Calculated properties

crystal & space group & system & functional & remark & result \\
\hline
1T-TiSe2 & - & at 0.5 GPa & MS-PBEl & - & density of states within about 0.2 eV of the Fermi energy 0.234 states/eV per atom; mean Fermi velocity ⟨vF⟩ 3.403 10⁵ m/s \\
U2Cu2In & P4/mbm & - & GGA-PBEsol & not the ground state & density of states within about 0.2 eV of the Fermi energy 2.133 states/eV per atom; spin polarisation of the electronic states near the Fermi level 64.17 %; C11 76.02 GPa; C12 163.8 GPa; C13 76.18 GPa; C33 159.9 GPa \\
orthorhombic In2Sb2Se3Te3 & Imm2, orthorhombic & - & GGA-PBEsol & doubtful: it relaxed to a cell whose proportions differ from the given one's by over 8% & density of states within about 0.2 eV of the Fermi energy 0.538 states/eV per atom \\
VMn3Se6 & R-3 & +1.6% biaxial strain in the (0001) plane & GGA-PBEsol & - & density of states within about 0.2 eV of the Fermi energy 0.734 states/eV per atom; spin polarisation of the electronic states near the Fermi level -3.07 %; highest spin moment of any atom 3.061 Bohr magnetons; E(ε) − E(0) 2.501 meV per atom; average in-plane stress (tensile positive) 1.464 GPa \\
tetragonal Sn4CdS4Te & I4/m, tetragonal & - & DFT-LDA & - & density of states within about 0.2 eV of the Fermi energy 0.068 states/eV per atom \\
RuCo2Ni & Cm & at 8 GPa & optPBE-vdW & - & density of states within about 0.2 eV of the Fermi energy 1.472 states/eV per atom; mean Fermi velocity ⟨vF⟩ 2.441 10⁵ m/s; spin polarisation of the electronic states near the Fermi level -8.38 %; highest spin moment of any atom 1.029 Bohr magnetons \\
tetragonal FeCo3Zn4 & P4/mmm, tetragonal & - & GGA-PBEsol & - & density of states within about 0.2 eV of the Fermi energy 1.353 states/eV per atom; spin polarisation of the electronic states near the Fermi level -76.90 %; highest spin moment of any atom 2.366 Bohr magnetons \\
tetragonal Pb4PtSe2Te3 & I4mm, tetragonal & - & GGA-PBEsol & - & density of states within about 0.2 eV of the Fermi energy 0.252 states/eV per atom \\